Computed values

an C atom in an interstitial position near the boundary between nitrided SiO₂ and 4H-SiC polar faces (5.4 Å into the 4H-SiC from interface 2, the C face, (000-1), of 4H-SiC against nitrided SiO2, bonded to 1 C + 2 Si at charge +2, bonded to 4 Si at charge -2) was studied in r²SCAN (remark: one site in one model; shallow levels aren't counted; the defect moves or rebonds away from this site; its depth differs with its charge), where its stable charge with the Fermi level at the VBM of 4H-SiC equals 2 e and its stable charge with the Fermi level at the CBM of 4H-SiC equals -2 e.